* Ca3Ag3Mg4F17 (Pmc2_1): r2SCAN+rVV10 E_f -3.38 eV/atom
* Ba2Sr2Ni8V7MoO32 (P1): r2SCAN+U E_f -2.20 eV/atom
* SrScC3 (C2/m): r2SCAN+rVV10 E_f -0.18 eV/atom
* Rh5IrAs3 (Amm2): r²SCAN E_f -0.29 eV/atom
* RaZn7Sc16O32 (P-43m): r2SCANh E_f -3.24 eV/atom
* Ga2SiS2 (R3m): r2SCAN+D4 E_f -0.60 eV/atom
* Sc2ZrGe5Te (Pmmn): r²SCAN E_f -0.68 eV/atom
* K2TiO3 (Cmcm): r2SCAN+rVV10 E_f -2.71 eV/atom; vs lab value: formation enthalpy -1610 kJ/mol, or -2.781 eV/atom
* L21 Co2CrAl: r²SCAN E_f -0.20 eV/atom
* NiInO3 (Pnma): r²SCAN E_f -1.41 eV/atom
* BaBi2Se4 (R-3m): r2SCAN+rVV10 E_f -0.94 eV/atom
* CsLiSnS3 (P-1): r2SCAN+rVV10 E_f -1.08 eV/atom
* TlVO3 (P2_1/m): r²SCAN E_f -2.09 eV/atom
* Sr7PtSn8O24 (P1): r2SCANh E_f -2.25 eV/atom
* Pt3Tl (P6_3/mmc): r²SCAN E_f -0.01 eV/atom
* Ba7Cu8PdSi16O48 (Cm): HSE06 E_f -2.50 eV/atom